hybrid DFT (HSE06) predicts that an iridium-for-gallium substitution in GaN (gallium nitride) (charge +1, spin 1/2, about Cs symmetry, nucleus: Ga with 4 N at 1.93 to 1.99 Å, 3.13 Å from the atom with the most spin, mean of 2 alike) (remark: the isotropic part lacks core polarization) has an A_iso(⁶⁹Ga) of -13.5 MHz and an axial hyperfine coupling constant b of ⁶⁹Ga (with A∥ = a + 2b) of 0.91 MHz.
DD-PBE0 on HSE06 geometries gives a lead-for-gallium substitution in monoclinic gallium oxide (charge 0, spin 1/2, on the Ga site with 6 O at a mean 2.00 Å, about Cs symmetry, nucleus: Ga with 4 O at 1.81 to 1.85 Å, 3.44 Å from the atom with the most spin, mean of 2 alike) (remark: this charge is never the stable one; the isotropic part lacks core polarization) an A_iso(⁶⁹Ga) of 27.1 MHz and an axial hyperfine coupling constant b of ⁶⁹Ga (with A∥ = a + 2b) of 1.92 MHz.